Calculated properties

bixbyite In2O3 (Ia-3), Hf on In's site, in its lowest form at each charge; DD-r2SCAN (remark: not checked against measurements); relaxation volume (charge +1, Fermi level at the valence band top): -0.8 Å³; relaxation volume (charge +1, Fermi level at the conduction band bottom): 4.9 Å³; slope of the formation energy with tensile biaxial strain in the (001) plane (charge +1, Fermi level at the valence band top, minimum over orientations): 4 meV/%; slope of the formation energy with tensile biaxial strain in the (001) plane (charge +1, Fermi level at the valence band top, maximum over orientations): 15 meV/%; slope of the formation energy with tensile strain under uniaxial stress along [110] (charge +1, Fermi level at the valence band top, minimum over orientations): -1 meV/%; slope of the formation energy with tensile strain under uniaxial stress along [110] (charge +1, Fermi level at the valence band top, maximum over orientations): 7 meV/%
zincblende SiGe (F-43m), nearest-neighbor P_Ge–Sb_Si pair, chemically ordered alloy, most stable configuration at every charge state; DFT-r2SCAN (remark: not checked against measurements); relaxation volume (charge 0): 9.7 Å³; slope of the formation energy with tensile biaxial strain in the (001) plane (charge 0): -66 meV/%; slope of the formation energy with tensile strain under uniaxial stress along [110] (charge 0, minimum over orientations): -69 meV/%; slope of the formation energy with tensile strain under uniaxial stress along [110] (charge 0, maximum over orientations): 5 meV/%
HfSiO4 (I41/amd), interstitial C, in the lowest form on its migration path; DFT-HSE06 (remark: a rival form or path lies close; not checked against measurements); relaxation volume (charge -2, Fermi level at the valence band top): 10.9 Å³; relaxation volume (charge -2, Fermi level at the conduction band bottom): 3.0 Å³
4H-SiC (P63mc), Ru on Si's site, in its lowest form at each charge; DFT-HSE06 (remark: not checked against measurements); relaxation volume (charge 0): 5.0 Å³; slope of the formation energy with tensile biaxial strain in the (001) plane (charge 0): -129 meV/%; slope of the formation energy with tensile strain under uniaxial stress along [100] (charge 0): -51 meV/%
elemental silicon (Si), Se_Si, most favourable atomic arrangement for each defect charge; DFT-HSE06; relaxation volume (charge +2, Fermi level at the valence band top): 5.5 Å³; relaxation volume (charge +2, Fermi level at the conduction band bottom): -0.2 Å³; slope of the formation energy with tensile biaxial strain in the (001) plane (charge +2, Fermi level at the valence band top): -43 meV/%; slope of the formation energy with tensile strain under uniaxial stress along [110] (charge +2, Fermi level at the valence band top): -20 meV/%
titanium trialuminide (TiAl3) (I4/mmm), fluorine diffusing interstitially, at the top of the highest barrier on the 3D diffusion pathway, 1 Al and 2 Ti neighboring F; DFT-r2SCAN (remark: rough, from a coarse k-mesh); relaxation volume: 12.6 Å³
copper (Cu), Ga_Cu; RPBE (remark: the same calculation in PBEsol missed its lab check); relaxation volume: 3.1 Å³; slope of the formation energy with tensile biaxial strain in the (111) plane: -32 meV/%; slope of the formation energy with tensile strain under uniaxial stress along [100]: -5 meV/%
polar orthorhombic hafnium dioxide (Pca2_1), P_i, lowest-energy structure on the migration pathway; DFT-r2SCAN (remark: a rival form or path lies close; not checked against measurements); relaxation volume (charge -1, Fermi level at the valence band top): 21.8 Å³; relaxation volume (charge -1, Fermi level at the conduction band bottom): 20.0 Å³
B2 ruthenium monoaluminide (Pm-3m), Re_Ru; DFT-PBEsol (remark: not checked against measurements); relaxation volume: 1.8 Å³; slope of the formation energy with tensile biaxial strain in the (001) plane: -26 meV/%; slope of the formation energy with tensile strain under uniaxial stress along [100]: -9 meV/%
hafnium zirconate (HfZrO4) (Pc), nearest-neighbor F_O–F_O pair, chemically ordered alloy, most stable configuration at every charge state; DD-r2SCAN (remark: not checked against measurements); relaxation volume (charge -2, Fermi level at the valence band top): 5.6 Å³; relaxation volume (charge -2, Fermi level at the conduction band bottom): 1.3 Å³; slope of the formation energy with tensile biaxial strain in the (001) plane (charge -2, Fermi level at the valence band top): 31 meV/%; slope of the formation energy with tensile strain under uniaxial stress along [100] (charge -2, Fermi level at the valence band top): 86 meV/%
θ-aluminium oxide (C2/m), N_O, most favourable atomic arrangement for each defect charge; DFT-r2SCAN (remark: not checked against measurements); relaxation volume (charge 0): 2.6 Å³
cubic diamond (carbon), nearest-neighbor As_C–B_C pair, most favourable atomic arrangement for each defect charge; DFT-r2SCAN; relaxation volume (charge 0): 12.5 Å³; slope of the formation energy with tensile biaxial strain in the (001) plane (charge 0): -630 meV/%; slope of the formation energy with tensile strain under uniaxial stress along [110] (charge 0, minimum over orientations): -312 meV/%; slope of the formation energy with tensile strain under uniaxial stress along [110] (charge 0, maximum over orientations): -310 meV/%
LiAl (Fd-3m), interstitial Li; DFT-r2SCAN (remark: a host atom left its site as it relaxed; another form has nearly the same energy); relaxation volume (256-site supercell): 17.8 Å³; distance from the defect atom to the nearest Li atom: 2.10 Å; Bader charge of the Li defect atom: 0.79 e
iridium (Ir), S_Ir; DFT-PBEsol (remark: this method missed its lab check); relaxation volume: 1.7 Å³; slope of the formation energy with tensile biaxial strain in the (111) plane: -62 meV/%; slope of the formation energy with tensile strain under uniaxial stress along [100] (minimum over orientations): -34 meV/%; slope of the formation energy with tensile strain under uniaxial stress along [100] (maximum over orientations): -10 meV/%
β-Ga2O3 (C2/m), Mo on Ga's site, in its lowest form at each charge; DFT-HSE06 (remark: not checked against measurements); relaxation volume (charge +2, Fermi level at the valence band top): 4.2 Å³; relaxation volume (charge +2, Fermi level at the conduction band bottom): 19.1 Å³
gallium(III) arsenide (GaAs) (F-43m), Bi_As at the (110) APB, translated along the interface relative to the ideal geometry, total charge 0; r2SCAN (VASP); relaxation volume (far from the fault): 14.8 Å³
alpha-quartz silicon dioxide, B_i, most favourable atomic arrangement for each defect charge; DFT-HSE06 (remark: not checked against measurements); relaxation volume (charge +1, Fermi level at the valence band top): 22.0 Å³; relaxation volume (charge +1, Fermi level at the conduction band bottom): 38.8 Å³; slope of the formation energy with tensile biaxial strain in the (001) plane (charge +1, Fermi level at the valence band top): -56 meV/%; slope of the formation energy with tensile strain under uniaxial stress along [100] (charge +1, Fermi level at the valence band top, minimum over orientations): -136 meV/%; slope of the formation energy with tensile strain under uniaxial stress along [100] (charge +1, Fermi level at the valence band top, maximum over orientations): 30 meV/%
α-quartz germanium oxide, nearest-neighbor V_O–V_O pair, most favourable atomic arrangement for each defect charge; DFT-HSE06 (remark: not checked against measurements); relaxation volume (charge 0): -18.9 Å³; slope of the formation energy with tensile biaxial strain in the (001) plane (charge 0): 47 meV/%; slope of the formation energy with tensile strain under uniaxial stress along [100] (charge 0, minimum over orientations): 0 meV/%; slope of the formation energy with tensile strain under uniaxial stress along [100] (charge 0, maximum over orientations): 28 meV/%
moly disilicide (MoSi2) (I4/mmm), Ti_Mo; DFT-r2SCAN; relaxation volume (225-site supercell): 1.4 Å³; distance from the defect atom to the nearest Si atom: 2.59 Å; Bader charge of the Ti defect atom: 1.17 e
wurtzite AlN (P63mc), Mg on Al's site, in its lowest form at each charge; DFT-HSE06 (remark: not checked against measurements); relaxation volume (charge 0): 5.4 Å³; slope of the formation energy with tensile biaxial strain in the (001) plane (charge 0): -176 meV/%; slope of the formation energy with tensile strain under uniaxial stress along [100] (charge 0): -62 meV/%
rock-salt TiN (Fm-3m), Ni on Ti's site; RPBE (remark: not checked against measurements); relaxation volume: 1.2 Å³; slope of the formation energy with tensile biaxial strain in the (001) plane: -30 meV/%; slope of the formation energy with tensile strain under uniaxial stress along [100]: -12 meV/%
Cu3Al (Pmmn), Al_Cu, m.. site, 4 equivalent positions per conventional cell, b axis longer than a; DFT-r2SCAN; relaxation volume (128-site supercell): 3.8 Å³
boron nitride (BN) (F-43m), Co_B, most favourable atomic arrangement for each defect charge; DFT-r2SCAN (remark: not checked against measurements); relaxation volume (charge +1, Fermi level at the valence band top): 7.7 Å³; relaxation volume (charge +1, Fermi level at the conduction band bottom): 8.3 Å³; slope of the formation energy with tensile biaxial strain in the (001) plane (charge +1, Fermi level at the valence band top, minimum over orientations): -345 meV/%; slope of the formation energy with tensile biaxial strain in the (001) plane (charge +1, Fermi level at the valence band top, maximum over orientations): -274 meV/%; slope of the formation energy with tensile strain under uniaxial stress along [110] (charge +1, Fermi level at the valence band top, minimum over orientations): -226 meV/%; slope of the formation energy with tensile strain under uniaxial stress along [110] (charge +1, Fermi level at the valence band top, maximum over orientations): -121 meV/%
gallium(III) nitride (GaN), Hf_Ga, most favourable atomic arrangement for each defect charge; DFT-HSE06 (remark: not checked against measurements); relaxation volume (charge +1, Fermi level at the valence band top): 7.3 Å³; relaxation volume (charge +1, Fermi level at the conduction band bottom): 13.4 Å³; slope of the formation energy with tensile biaxial strain in the (001) plane (charge +1, Fermi level at the valence band top): -196 meV/%; slope of the formation energy with tensile strain under uniaxial stress along [100] (charge +1, Fermi level at the valence band top): -67 meV/%